DFT results

When the Ni3P(110) [I-4]/GaSb(110) [F-43m] interface is calculated with r2SCAN+rVV10 with HSE06 band edges (remark: this method failed a lab check: a barrier's change between two metals on one substrate), the electron barrier is 0.54 eV and the hole barrier is 0.07 eV. We ran r2SCAN+rVV10 on Pd3Sn(110) [Pm-3m] on top of Ba3As14(010) [P21/c] and found that its shortest distance across is 2.42 Å and its interface dipole is -0.63 eV. When an amorphous Al0.5Si0.5O1.07N0.46/4H-SiC gate stack is calculated with r2SCAN (remark: a learned potential made the glass), the insulator density is 2.552 g/cm³ and the insulator's optical permittivity is 2.743. When CoIn2 on β-Ga2O3(100) is calculated with r2SCAN with HSE06 band edges (remark: this method failed its lab check), the electron barrier is 0.33 eV and the hole barrier is 3.85 eV.